According to PBEsol, PdAu2In (space group P4/mmm) has a density of states within about 0.4 eV of the Fermi level of 0.406 states/eV per atom.

According to HSE06, Na substituting for Mo (site 2 of 2) in α-NiMoO4 (space group C2/m) (1 in 4) has a substitution energy of 10.35 eV.

At the HISS level, a substitutional Fe impurity at the Co site (Fe(Co)) in CoAl5 (space group I4/mcm) (sublattice concentration 1/4) shows a density of states within about 0.4 eV of the Fermi level of 0.252 states/eV per atom.

At the r²SCAN level, a substitutional Ni impurity at the Cr site (Ni(Cr)) in A15 Cr3Ge (sublattice concentration 1/24) shows a lattice constant a of 4.547 Å, a mean distance from the doped site to its 14 nearest neighbours of 2.652 Å and a change in volume per atom of 0.054 %.

According to optB88-vdW, a substitutional Mn impurity at the Cr site (Mn(Cr)) in CrF5 (space group Pbcm) (sublattice concentration 1/4) has a net spin moment of the cell of 5 μB and a largest spin moment on one atom of 1.979 μB.

According to rMS-RPBEl, Sr3Pd7In2 (space group R-3m) has a density of states within about 0.4 eV of the Fermi level of 0.426 states/eV per atom.

At the r2SCAN+rVV10 level, Ru substituting for Rh in ScHfIrRh (space group F-43m) (1 in 8) shows a substitution energy of 0.32 eV.

At the HSEsol level, the (100) surface of CsAgCl2 (space group P4/nmm) (7.4 Å film) shows an electron affinity of 2.50 eV.

According to vdW-DF-cx, a neutral Sn interstitial in Sn2Pt2S3Se5 (space group P3m1) (48-atom cell, from the pure elements) (remark: doubtful: it includes the strain energy of another functional's geometry) has a defect formation energy of 0.40 eV.

According to r²SCAN, MgPtIn4 (space group I4/mcm) has a lattice constant a of 6.940 Å and a lattice constant c of 11.03 Å.

At the r2SCAN+SOC level, the (010) surface of KZrSe2F (space group P21/m) (3.8 Å film) shows an ionization energy of 6.10 eV.

According to HISS, the Fe3CoPt4 (110) surface (space group P4/mmm) (9.5 Å thick layer) (remark: doubtful: the cells may be in different spin or electronic states, so their differences needn't come from the stated change) has a density of states within about 0.2 eV of the Fermi level of 0.289 states/eV per atom, a spin polarisation near the Fermi level of -39.24 % and a largest spin moment on one atom of 3.610 μB.

According to rev-vdW-DF2, Al2GaS3 (space group C2/m) has a hole mass (harmonic mean over directions) of 1.797 m_e and an energy of mixing from GaS and AlS in the C2/m structure of -9.764 meV/atom.

At the r²SCAN level, a neutral Se-on-As antisite in Y4AsPSe2 (space group P2/m) (32-atom cell) shows a mean outward shift of the defect site's first shell of neighbours of 0.047 Å and a largest shift of a host atom of 0.051 Å.

At the r2SCAN+rVV10 level, a neutral Ag interstitial (Ag(i)) in Ca2Ag3AlSn4 (space group P-4m2) (30-atom simulation cell, with respect to the elemental phases) shows a defect formation energy of 1.44 eV.

At the PET-OMat-S (machine-learned potential) level, a neutral Zn interstitial (Zn(i)) in Sc3Co2Zn3 (space group P-62m) (24-atom simulation cell, with respect to the elemental phases) shows a defect formation energy of 0.13 eV.